DFT results

According to HSE12s, MnGaGe (P4/nmm) (+2.25% shear strain between [110] and [001]) has an average DOS within approximately ±0.2 eV of the Fermi level of 0.252 states/eV per atom, a spin polarisation in the vicinity of the Fermi level of 15.43 % and a largest local spin magnetic moment μ_spin of 4.409 μ_B. Measurements on unstrained MnGaGe (Cu2Sb type, P4/nmm) find an ordered moment of 1.66 μB (for Mn, M(I) site).